Simulation summary

When a S dopant on an O site (S_O) in anti-ThCr2Si2-type La2BiO2 (1 out of 10) is calculated with DFT (PBEsol), the substitution energy E_sub is 4.2 eV.
When a Mn dopant on a vanadium site (Mn_V) in VPd2Cu (space group Fmmm, no. 69) (1 out of 8) is calculated with r²SCAN+rVV10 (remark: doubtful: it includes the strain energy of another functional's geometry), the substitution energy E_sub is -0.3 eV.
We ran optPBE-vdW on a Sb dopant on a Cd site (Sb_Cd) in Cd2HgZnSe4 (space group Amm2, no. 38) (1 out of 8) (remark: doubtful: it includes the strain energy of another functional's geometry) and found that its substitution energy E_sub is 1.9 eV.
When a Te dopant on a P site (Te_P) in In2Al3PAs4 (space group P1, no. 1) (1 out of 4) is calculated with DFT-LDA (remark: doubtful: it includes the strain energy of another functional's geometry), the substitution energy E_sub is 1.1 eV.
When a Zn dopant on a Be site (Zn_Be) in BeCN2 (space group I-42d, no. 122) (1 out of 12) is calculated with r²SCAN+rVV10, the substitution energy E_sub is 1.7 eV.
When an As dopant on a Se site (As_Se) (site 1 of 3) in Cd4Hg2S3Se3 (space group Pmm2, no. 25) (1 out of 6) is calculated with r2SCAN meta-GGA, the substitution energy E_sub is 2.2 eV.
When a Zn dopant on a Ga site (Zn_Ga) in Sc2ZrGa2 (space group P4/mbm, no. 127) (1 out of 12) is calculated with DFT-LDA (remark: doubtful: it includes the strain energy of another functional's geometry), the substitution energy E_sub is 0.8 eV.
When Mn substituting for V in CaVB4 (space group P6/mmm) (1 in 4) is calculated with mBEEF, the substitution energy E_sub is 2.2 eV.
We ran r²SCAN+SOC on Pt substituting for Ag in AgInTe2 (space group I-42d) (1 in 8) (remark: doubtful: it includes the strain energy of another functional's geometry) and found that its substitution energy E_sub is 1.1 eV.
We ran r²SCAN+D3(BJ) on a Cd dopant on a Mg site (Cd_Mg) (site 3 of 3) in Mg2Pt3Al (space group Cmmm, no. 65) (1 out of 12) (remark: doubtful: it includes the strain energy of another functional's geometry) and found that its substitution energy E_sub is 1.0 eV.
We ran vdW-DF2 on S substituting for P (site 1 of 3) in In8P3As2Sb3 (space group Cm) (1 in 9) (remark: doubtful: it includes the strain energy of another functional's geometry) and found that its substitution energy E_sub is -0.8 eV.
When a Sb dopant on a Te site (Sb_Te) (site 2 of 3) in Mg3Cd2ZnTe6 (space group P-4m2, no. 115) (1 out of 24) is calculated with r2SCAN meta-GGA, the substitution energy E_sub is 2.1 eV.
We ran r²SCAN+SOC on In substituting for Sn in WSnS2Se2 (space group P-6m2) (1 in 4) (remark: doubtful: it includes the strain energy of another functional's geometry) and found that its substitution energy E_sub is -0.6 eV.
When a Ca dopant on a Sc site (Ca_Sc) (site 2 of 4) in Sr3Sc4O9 (space group R3, no. 146) (1 out of 8) is calculated with r2SCAN meta-GGA, the substitution energy E_sub is 4.3 eV.
We ran DFT (PBEsol) on a Na dopant on a Sr site (Na_Sr) in SrFe2OSe2 (space group Pmmn, no. 59) (1 out of 4) (remark: not the ground state; doubtful) and found that its substitution energy E_sub is 2.3 eV.
We ran r2SCAN meta-GGA on a Bi dopant on a Se site (Bi_Se) (site 2 of 8) in V9Se8 (space group P1, no. 1) (1 out of 16) and found that its substitution energy E_sub is 2.4 eV.
When S substituting for O (2-fold site) in ZnP2O4H4 (space group Pmma) (1 in 16) is calculated with DFT-LDA (remark: doubtful: it includes the strain energy of another functional's geometry), the substitution energy E_sub is 3.1 eV.
We ran HSE06+D3(BJ) on a Br dopant on a Se site (Br_Se) (next to 1 Hf and 2 Sn) in Hf2ZrSn2Se10 (space group P-1, no. 2) (1 out of 20) (remark: doubtful: it includes the strain energy of another functional's geometry) and found that its substitution energy E_sub is -0.8 eV.
When a Pb dopant on a Ge site (Pb_Ge) in LaIr2GeP (space group Cmme, no. 67) (1 out of 6) is calculated with HSE06 hybrid DFT, the substitution energy E_sub is 2.0 eV.
We ran HSE06 hybrid DFT on Zn substituting for Au in hcp Au (space group P63/mmc) (1 in 36) (remark: doubtful: it includes the strain energy of another functional's geometry) and found that its substitution energy E_sub is -0.8 eV.
When a Li dopant on an Ag site (Li_Ag) in PdAu4Ag4 (space group I4/mmm, no. 139) (1 out of 12) is calculated with r²SCAN+SOC (remark: doubtful: it includes the strain energy of another functional's geometry), the substitution energy E_sub is -0.9 eV.
When a Ni dopant on a P site (Ni_P) (site 2 of 2) in CdP2 (space group Pna21, no. 33) (1 out of 16) is calculated with DFT (PBEsol), the substitution energy E_sub is 1.9 eV.
When a Ge dopant on a Si site (Ge_Si) (site 1 of 5) in SnSi9 (space group Cm, no. 8) (1 out of 27) is calculated with SevenNet-0 (machine-learned potential), the substitution energy E_sub is 0.0 eV.
We ran MACE-MPA-0 (machine-learned potential) on a Sb dopant on a Mg site (Sb_Mg) in MgIn2GeN4 (space group I-42m, no. 121) (1 out of 4) and found that its substitution energy E_sub is 3.7 eV.